r2SCAN meta-GGA gives Zr6FeAl2 (11-20) (P-62m) (top layer Zr, then 2 Zr and, on the other side, top layer 2 Zr, then FeAl2) a mean surface energy γ of 1.70 J/m2 and a directionally averaged mean tensile surface stress f of 1.0 N/m.
r2SCAN+rVV10 gives Sr5Bi3 (0001) (P63/mcm) (top layer 2 Sr, then Sr3Bi3 and, on the other side, top layer Sr3Bi3, then 2 Sr) a mean surface energy γ of 0.61 J/m2 and a directionally averaged mean tensile surface stress f of 0.2 N/m.
r2SCAN meta-GGA gives La4Ge3 (110) (I-43d) (top layer Ge, then LaGe and, on the other side, top layer LaGe, then 2 La) a mean surface energy γ of 1.12 J/m2 and a directionally averaged mean tensile surface stress f of 0.2 N/m.
r2SCAN meta-GGA gives the (001) surface of Ca4Ir8As7 (P21/m) (ending in half a plane of Ca over Ir) a mean surface energy γ of 1.02 J/m2 and a directionally averaged mean tensile surface stress f of 0.6 N/m.
r2SCAN+rVV10 predicts that C8H2Mn2O6 (11-20) (R-3) (top layer Mn, then O and, on the other side, top layer MnO, then O) has a mean surface energy γ of 0.31 J/m2, an energy of occupied surface states above the valence band maximum of 0.19 eV, a depth of empty surface states below the conduction band minimum of 0.16 eV and a directionally averaged mean tensile surface stress f of 0.2 N/m.
r2SCAN meta-GGA predicts that the (11-1) surface of Zn3Mn3O8 (C2/m) (ending in Mn2O4 over Zn and, on the other side, ending in Zn over 2 O) has a mean surface energy γ of 1.00 J/m2 and a directionally averaged mean tensile surface stress f of 1.9 N/m.
r2SCAN meta-GGA predicts that La4Ni3O10 (001) (I4/mmm) (top layer O, then La, NiO2 and LaO) has a mean surface energy γ of 1.10 J/m2 and a directionally averaged mean tensile surface stress f of 3.5 N/m.
r2SCAN meta-GGA gives the (001) surface of LuCu2Si2 (I4/mmm) (ending in 2 Cu over Si and, on the other side, ending in Si over Lu) a mean surface energy γ of 1.97 J/m2 and a directionally averaged mean tensile surface stress f of 1.0 N/m.
r2SCAN meta-GGA predicts that La5Gd3O12 (001) (P1) (top layer LaO2, then La2O and, on the other side, top layer La3GdO6, then LaO2 and O) has a mean surface energy γ of 0.98 J/m2, an energy of occupied surface states above the valence band maximum of 0.23 eV, a depth of empty surface states below the conduction band minimum of 0.52 eV and a directionally averaged mean tensile surface stress f of 0.4 N/m.
r2SCAN meta-GGA predicts that Y4PdAu3 (011) (Pmm2) (top layer half a plane of Au, then Au and Y and, on the other side, top layer half a plane of Au, then Y) has a mean surface energy γ of 1.40 J/m2 and a directionally averaged mean tensile surface stress f of 0.3 N/m.
r2SCAN meta-GGA gives the (111) surface of Zr2Ga3 (Fdd2) (ending in Ga over Ga and Zr and, on the other side, ending in ZrGa over Zr) a mean surface energy γ of 1.77 J/m2 and a directionally averaged mean tensile surface stress f of 1.6 N/m.
r2SCAN meta-GGA gives the (111) surface of B2 WMo (Pm-3m) (ending in Mo over W and, on the other side, ending in W over Mo) a mean surface energy γ of 3.55 J/m2 and a directionally averaged mean tensile surface stress f of 2.3 N/m.
r2SCAN meta-GGA predicts that the (101) surface of Ca10Si6F (I-42m) (ending in Ca over Si, Ca and Si and, on the other side, ending in Si over Ca) has a mean surface energy γ of 0.95 J/m2 and a directionally averaged mean tensile surface stress f of 0.1 N/m.
r2SCAN meta-GGA gives MnFeB2 (111) (Amm2) (top layer B, then Mn and, on the other side, top layer B, then Fe) a mean surface energy γ of 2.30 J/m2 and a directionally averaged mean tensile surface stress f of 4.6 N/m.
r2SCAN meta-GGA predicts that the (001) surface of Sr4AgZn3 (Pmm2) (ending in Sr over Zn, Zn, Sr, Sr and Zn and, on the other side, ending in Sr over Ag) has a mean surface energy γ of 0.38 J/m2 and a directionally averaged mean tensile surface stress f of 0.6 N/m.
r2SCAN meta-GGA predicts that CeMn2Si2 (001) (I4/mmm) (top layer Ce, then Si and, on the other side, top layer Si, then 2 Mn) has a mean surface energy γ of 1.64 J/m2 and a directionally averaged mean tensile surface stress f of 0.1 N/m.
r2SCAN meta-GGA gives the (001) surface of GdRu2Ge2 (I4/mmm) (ending in Ge over 2 Ru and, on the other side, ending in Gd over Ge) a mean surface energy γ of 1.34 J/m2 and a directionally averaged mean tensile surface stress f of 0.4 N/m.
r2SCAN meta-GGA gives MgZn2Se3 (010) (Cc) (top layer Zn2Se2, then MgZnSe2 and, on the other side, top layer MgZnSe2, then MgZnSe2) a mean surface energy γ of 0.45 J/m2 and a directionally averaged mean tensile surface stress f of 0.2 N/m.
r2SCAN meta-GGA predicts that YCo2AsN (001) (Cmcm) (top layer Co, then N and, on the other side, top layer YAs, then Co) has a mean surface energy γ of 1.76 J/m2 and a directionally averaged mean tensile surface stress f of 1.7 N/m.
r2SCAN meta-GGA gives BeSiAsP (011) (I212121) (top layer As, then Be and, on the other side, top layer Be, then P) a mean surface energy γ of 1.42 J/m2 and a directionally averaged mean tensile surface stress f of 2.5 N/m.
r2SCAN meta-GGA gives CaCr2Al20 (100) (Fd-3m) (top layer Ca (out of CaAl4), then 4 Al and, on the other side, top layer 2 Al, then 4 Al (out of CaAl4) and 2 Al) a mean surface energy γ of 1.09 J/m2 and a directionally averaged mean tensile surface stress f of 2.4 N/m.
r2SCAN meta-GGA gives Er2RuIn (100) (P4/mmm) (top layer 2 Er, then RuIn and, on the other side, top layer RuIn, then 2 Er) a mean surface energy γ of 1.69 J/m2 and a directionally averaged mean tensile surface stress f of 0.8 N/m.
r2SCAN meta-GGA predicts that V6Ni16Si7 G-phase (100) (top layer 4 Si, then V and, on the other side, top layer V, then 4 Ni) has a mean surface energy γ of 2.52 J/m2 and a directionally averaged mean tensile surface stress f of 1.3 N/m.
r2SCAN meta-GGA gives ScGe2TaO8 (321) (I-4m2) (top layer O, then Ge and, on the other side, top layer GeO, then O) a mean surface energy γ of 1.43 J/m2 and a directionally averaged mean tensile surface stress f of -0.8 N/m.
r2SCAN meta-GGA gives BaPb3-type YAl3 (01-12) (top layer Al, then Y and, on the other side, top layer 2 Al, then YAl) a mean surface energy γ of 1.26 J/m2 and a directionally averaged mean tensile surface stress f of 1.4 N/m.
r2SCAN meta-GGA predicts that CaLaCuAl7 (001) (P4mm) (top layer Cu, then 2 Al and, on the other side, top layer Ca, then Al) has a mean surface energy γ of 1.24 J/m2 and a directionally averaged mean tensile surface stress f of -0.5 N/m.
r2SCAN meta-GGA predicts that YPtP (10-10) (P-6m2) (top layer P, then Y and, on the other side, top layer Pt, then Y) has a mean surface energy γ of 1.78 J/m2 and a directionally averaged mean tensile surface stress f of 2.8 N/m.
r2SCAN+rVV10 predicts that HgIn4Te2Se (001) (P2/m) (top layer half a plane of In, then TeSe and, on the other side, top layer half a plane of In, then HgTe) has a mean surface energy γ of 0.53 J/m2 and a directionally averaged mean tensile surface stress f of 0.4 N/m.
r2SCAN+rVV10 gives La3Au3Bi4 (100) (I-43d) (top layer LaAu, then 2 Bi and, on the other side, top layer 2 Bi, then La2Au2) a mean surface energy γ of 1.14 J/m2 and a directionally averaged mean tensile surface stress f of 0.5 N/m.
r2SCAN meta-GGA gives Ba4HfO6 (10-11) (R-3c) (top layer O, then 2 Ba and, on the other side, top layer Ba, then O) a mean surface energy γ of 0.83 J/m2 and a directionally averaged mean tensile surface stress f of 0.6 N/m.
r2SCAN meta-GGA predicts that Y2AgAu3Al4 (100) (P-4m2) (top layer YAgAuAl2, then YAu2Al2 and, on the other side, top layer YAu2Al2, then YAgAuAl2) has a mean surface energy γ of 1.42 J/m2 and a directionally averaged mean tensile surface stress f of 1.3 N/m.
r2SCAN meta-GGA predicts that lacunar spinel AlMo4S8 (111) (F-43m) (top layer Mo, then 3 S and, on the other side, top layer Al, then S) has a mean surface energy γ of 0.89 J/m2 and a directionally averaged mean tensile surface stress f of 0.0 N/m.